## In3BN2As2 [Cm]
MS2 results
density of states within about 0.2 eV of the Fermi level: 0.076 states/eV per atom

## Mo2Co3Pt2Ni [I-4m2]
r2SCAN results
remark: doubtful
volume: 13 Å³ per atom